compound, space group, theory, result
cubic Pd₁₇Se₁₅, No. 221, r²SCAN, states at the Fermi level per eV per atom of its element (Pd 4d) 0.39; states at the Fermi level per eV per atom of its element (Se 4p) 0.37
monoclinic Bi₄Pd₅, No. 12, r²SCAN, states at the Fermi level per eV per atom of its element (Pd 4d) 0.27; states at the Fermi level per eV per atom of its element (Bi 6s) 0.059; states at the Fermi level per eV per atom of its element (Bi 6p) 0.53
In6IrCl10, P-1, r2SCAN+rVV10, states at the Fermi level per eV per atom of its element (In 5s) 0.15; states at the Fermi level per eV per atom of its element (In 5p) 0.094; states at the Fermi level per eV per atom of its element (Ir 5d) 0.019; states at the Fermi level per eV per atom of its element (Cl 3p) 0.088
monoclinic Cr₃Na₂Te₂Se₄, No. 12, r²SCAN, states at the Fermi level per eV per atom of its element (Cr 3d) 0.17; states at the Fermi level per eV per atom of its element (Te 5s) 0.002; states at the Fermi level per eV per atom of its element (Te 5p) 0.53; states at the Fermi level per eV per atom of its element (Se 4p) 0.28
triclinic TaMn₂Se₄, No. 2, r²SCAN, states at the Fermi level per eV per atom of its element (Mn 3d) 0.026; states at the Fermi level per eV per atom of its element (Ta 5d) 0.21; states at the Fermi level per eV per atom of its element (Se 4p) 0.032
Ti6N5, C2/m, r²SCAN, states at the Fermi level per eV per atom of its element (Ti 3d) 0.72; states at the Fermi level per eV per atom of its element (N 2p) 0.083
orthorhombic AgY₂Si, No. 38, r²SCAN, states at the Fermi level per eV per atom of its element (Y 4d) 0.74; states at the Fermi level per eV per atom of its element (Ag 4d) 0.058; states at the Fermi level per eV per atom of its element (Si 3p) 0.12
orthorhombic Sc₆PtS₄, No. 63, r²SCAN, states at the Fermi level per eV per atom of its element (Pt 5d) 0.16; states at the Fermi level per eV per atom of its element (Sc 3d) 0.65; states at the Fermi level per eV per atom of its element (S 3p) 0.058
orthorhombic Sc₆AgS₄, No. 63, r²SCAN, states at the Fermi level per eV per atom of its element (Ag 4d) 0.078; states at the Fermi level per eV per atom of its element (Sc 3d) 0.83; states at the Fermi level per eV per atom of its element (S 3p) 0.059
monoclinic AuPt₂La₆N, No. 14, r²SCAN, states at the Fermi level per eV per atom of its element (La 5d) 0.97; states at the Fermi level per eV per atom of its element (La 4f) 0.095; states at the Fermi level per eV per atom of its element (Pt 5d) 0.14; states at the Fermi level per eV per atom of its element (Au 5d) 0.062; states at the Fermi level per eV per atom of its element (N 2p) 0.10
monoclinic Nb₂Ta₂Ti, No. 12, r²SCAN, states at the Fermi level per eV per atom of its element (Ti 3d) 1.61; states at the Fermi level per eV per atom of its element (Ta 5d) 1.28; states at the Fermi level per eV per atom of its element (Nb 4d) 1.18
tetragonal Rh₂LaCa, No. 123, r²SCAN, states at the Fermi level per eV per atom of its element (Ca 3d) 0.15; states at the Fermi level per eV per atom of its element (La 5d) 0.32; states at the Fermi level per eV per atom of its element (La 4f) 0.031; states at the Fermi level per eV per atom of its element (Rh 4d) 0.21